{"formula": "NH2 on S's site in free-standing monolayer 2H-WS2", "xc": "rev-vdW-DF2", "remark": "not checked against measurements", "formation energy when neutral (from N2 gas, H2 gas and α-S) [eV]": 1.71}
{"formula": "Cu adatom on a freestanding 2H-WSe2 monolayer", "xc": "rev-vdW-DF2", "remark": "not checked against measurements", "uncharged-defect formation energy (μ_Cu from bulk fcc Cu) [eV]": 2.58}
{"formula": "substitutional Pd on the Te site in freestanding 2H-MoTe2 monolayer", "xc": "rev-vdW-DF2", "remark": "a lower bound, as the guest's own compounds aren't counted; not checked against measurements", "E_form of the neutral defect, Mo-rich, Pd reference: fcc bulk [eV]": 1.75, "E_form of the neutral defect, Te-rich, Pd reference: fcc bulk [eV]": 2.01}
{"formula": "an adatom of H on free-standing monolayer GeSe (puckered)", "xc": "DFT-HSE06", "remark": "not checked against measurements", "E_f(q = 0), H2 gas reference [eV]": 1.09}
{"formula": "H on Se's site in free-standing monolayer 1T-PtSe2", "xc": "DFT-HSE06", "remark": "depends on the cell's size; a hybrid suits the metal reservoir poorly; a lower bound, as the guest's own compounds aren't counted; not checked against measurements", "E_f (q = 0, Pt-rich, μ_H from H2 gas) [eV]": 1.17, "E_f (q = 0, Se-rich, μ_H from H2 gas) [eV]": 1.95}
{"formula": "W adatom on a freestanding 2H-MoS2 monolayer", "xc": "rev-vdW-DF2", "remark": "the same atoms are lower as another defect; not checked against measurements", "E_f(q = 0), μ_W = μ(bcc W) [eV]": 5.66}
{"formula": "Se_Ga in free-standing monolayer GaSe", "xc": "DFT-HSE06", "remark": "not checked against measurements", "neutral formation energy referenced to solid Se and solid Ga [eV]": 2.92, "energy of formation when neutral, gallium-rich environment [eV]": 4.34, "energy of formation when neutral, selenium-rich environment [eV]": 1.50}
{"formula": "S on W's site in free-standing monolayer WSSe (Janus 2H)", "xc": "rev-vdW-DF2", "remark": "not checked against measurements", "formation energy when neutral (from α-S and bcc W) [eV]": 5.16}
{"formula": "double S vacancy on adjacent sites, one on each face of the sheet, in unsupported monolayer 1T-PtS2", "xc": "r2SCAN+rVV10", "remark": "not checked against measurements", "neutral-defect formation energy with μ_S from α-S [eV]": 4.46, "energy of formation when neutral, platinum-rich environment [eV]": 3.35, "energy of formation when neutral, sulfur-rich environment [eV]": 4.46}
{"formula": "substitutional C on the S site in freestanding 1T-SnS2 monolayer", "xc": "rev-vdW-DF2", "remark": "not checked against measurements", "formation energy when neutral (from graphite and α-S) [eV]": 4.58}
{"formula": "O on N's site beside a vacancy of N in free-standing monolayer h-BN", "xc": "r2SCAN+rVV10", "remark": "depends on the cell's size; not checked against measurements", "formation energy when neutral (from O2 gas and N2 gas) [eV]": 6.50}
{"formula": "substitutional W on the Zr site in freestanding 1T-ZrS2 monolayer", "xc": "DFT-HSE06", "remark": "a lower bound, as the guest's own compounds aren't counted; not checked against measurements", "formation energy in charge state 0, Zr-rich conditions, with W in equilibrium with bcc W [eV]": 4.50, "formation energy in charge state 0, S-rich conditions, with W in equilibrium with bcc W [eV]": -0.79}
{"formula": "interstitial N inside the layer in free-standing monolayer MoSi2N4", "xc": "rev-vdW-DF2", "remark": "the same atoms are lower as another defect; not checked against measurements", "E_f(q = 0), N2 gas reference [eV]": 5.57}
{"formula": "Cu_Ga in free-standing monolayer GaS", "xc": "rev-vdW-DF2", "remark": "a lower bound, as the guest's own compounds aren't counted; not checked against measurements", "E_form of the neutral defect, Ga-rich, Cu reference: fcc bulk [eV]": 1.70, "E_form of the neutral defect, S-rich, Cu reference: fcc bulk [eV]": 0.42}
{"formula": "substitutional F on the Te site in freestanding 2H-WTe2 monolayer", "xc": "DFT-HSE06", "remark": "a lower bound, as the guest's own compounds aren't counted; not checked against measurements", "E_f (q = 0, W-rich, μ_F from F2 gas) [eV]": -0.82, "E_f (q = 0, Te-rich, μ_F from F2 gas) [eV]": -0.62}
{"formula": "Nb on Mo's site beside an adatom of H in free-standing monolayer 2H-MoSe2", "xc": "rev-vdW-DF2", "remark": "the same atoms are lower as another defect; a lower bound, as the guest's own compounds aren't counted; not checked against measurements", "formation energy in the neutral charge state (Mo-rich, bcc Nb and H2 gas as the Nb and H reservoirs) [eV]": 0.10, "formation energy in the neutral charge state (Se-rich, bcc Nb and H2 gas as the Nb and H reservoirs) [eV]": -1.74}
{"formula": "a vacancy of S in free-standing monolayer GeS (puckered)", "xc": "rev-vdW-DF2", "remark": "not checked against measurements", "neutral-defect formation energy with μ_S from α-S [eV]": 2.02, "energy of formation when neutral, germanium-rich environment [eV]": 1.56, "energy of formation when neutral, sulfur-rich environment [eV]": 2.02}
{"formula": "Na adatom defect in free-standing monolayer InSe", "xc": "rev-vdW-DF2", "remark": "depends on the cell's size; not checked against measurements", "E_f(q = 0), μ_Na = μ(bcc Na) [eV]": -0.70}
{"formula": "H adatom defect in free-standing monolayer SnO", "xc": "r2SCAN+rVV10", "remark": "not checked against measurements", "E_f(q = 0), H2 gas reference [eV]": 1.28}
{"formula": "O2-for-Se substitution in a free-standing octahedral (1T) ZrSe2 monolayer", "xc": "DFT-HSE06", "remark": "depends on the cell's size; the same atoms are lower as another defect; not checked against measurements", "formation enthalpy of the neutral defect with respect to O2(g) and Se(s) [eV]": -4.04}
{"formula": "monolayer penta-PdSe2 (free-standing) containing H_Se", "xc": "DFT-HSE06", "remark": "a hybrid suits the metal reservoir poorly; not checked against measurements", "formation enthalpy of the neutral defect with respect to H2(g) and Se(s) [eV]": 2.31}